DFT results

PBEsol ΔSCF on r2SCAN+rVV10 geometries run on bare Ru(0001), F atom (bonded to Ta; F-Ta 1.87 Å) of intact adsorbed TaF5, coverage 0.99 per nm² (remark: not checked against measurements) finished: core-level F 1s binding-energy shift (relative to F bonded to Ta in gaseous TaF5, a mean over 5 such atoms, after adding the adsorbate-free surface's work function) = -3.56 eV
HSE06 ΔSCF on r2SCAN+rVV10 geometries run on aminated monoclinic HfO2(001) (bridging NH2: 3.8 nm⁻², bridging OH: 3.8 nm⁻²), F atom (bonded to Hf of the surface; accepting an H bond from N; one of 2 alike) of reacted XeF2 (split into Xe (with no bond to the surface) and 2 × F (on Hf)), coverage 0.95 per nm² (remark: not checked against measurements; the surface is metastable, as it has a lower form; other products may be lower) finished: core-level F 1s binding-energy shift (relative to F bonded to Xe in gaseous XeF2) = -3.56 eV